First-principles data

Q: What does r2SCAN give for NaMg2InSeS3 (Cm)?
A: The mean electron mass is 0.29 m_e.

Q: What does SG4 give for BeZnCdS2Se (P2_1)?
A: The mean electron mass is 0.19 m_e.

Task: estimate the PBEsol result for CaAg2Te2 (P-3m1).
Answer: mean electron mass 0.11 m_e

Task: estimate the LDA result for GaAlB2As4 (Amm2) (remark: doubtful).
Answer: mean electron mass 0.49 m_e

Task: estimate the r2SCAN result for Pb2SnSSe2 (I4mm).
Answer: mean electron mass 0.41 m_e

Task: estimate the r2SCAN result for In6PAs5 (P-4m2) (remark: doubtful: the gap is so narrow that the bands may be inverted).
Answer: mean electron mass 0.02 m_e

Task: estimate the AM05 result for Mg2CdZnO4 (I-42m).
Answer: mean electron mass 0.23 m_e

Task: estimate the HLE16 result for ordered Sn0.1Si0.9 (Imm2) (remark: doubtful).
Answer: mean electron mass 0.32 m_e

Q: What does TASK give for Li2SrCaBi2 (P-3m1)?
A: The mean electron mass is 0.42 m_e.

Q: What does r2SCAN give for Ca6TiS8 (Fm-3m) (remark: doubtful)?
A: The mean electron mass is 1.63 m_e.

Q: What does r2SCAN give for LiCuSc2S4 (I-42m)?
A: The mean electron mass is 1.34 m_e.

Q: What does TM give for LiAg3TiSe4 (P-43m)?
A: The mean electron mass is 1.66 m_e.

Q: What does TASK give for Ga2BAlN3P (Pm)?
A: The mean electron mass is 0.27 m_e.

Q: What does r2SCAN+rVV10 give for MgVI4 (R-3m) (remark: doubtful)?
A: The mean electron mass is 1.54 m_e.

Q: What does r2SCAN give for Ba2ScBiO6 (Fm-3m)?
A: The mean electron mass is 0.54 m_e.

Q: What does AM05 give for Al3PAsSb (P3m1)?
A: The mean electron mass is 0.33 m_e.